Simulation summary

formula  symmetry  case  theory  energy relative to the unstrained cell [meV/atom]  mean in-plane stress, positive in tension [GPa]
AlO₄Ta  Pbcn, orthorhombic  biaxial ε∥ = -0.5%, (001) plane  GGA-PBEsol  0.778  -2.191
Ga₃PSb₂  Imm2, orthorhombic  biaxial ε∥ = -1.2%, (010) plane  MACE-MPA-0 (machine-learned potential)  2.733  -1.402